Calculated properties

## ordered Mg₀.₅Hg₀.₅Te₀.₁₂₅S₀.₁₂₅Se₀.₇₅ (Cm, no. 8)
PBE0 results
theoretical smallest valence-to-conduction band gap at the same k-point: 1.394 eV